Calculated properties

crystal & symmetry & functional & remark & result \\
\hline
Br4 S1 Se1 Sr4 & C2/m, #12 & rVV10 & - & bulk elastic modulus 23 GPa \\
Fe1 Mn2 Sn3 & Cmmm, #65 & HSE12s & - & calculated E$_g$ 0.00 eV \\
Al3 V2 & P4/m, #83 & PET-MAD-S 1.6 (machine-learned potential) & - & lowest zone-center optical phonon frequency (negative if imaginary) 150.6 cm^-1 \\
Br1 Cl1 I2 La4 O4 & I4mm, #107 & DFT-PBEsol & doubtful: it relaxed to a cell whose proportions differ from the given one's by over 8% & bulk elastic modulus 35 GPa \\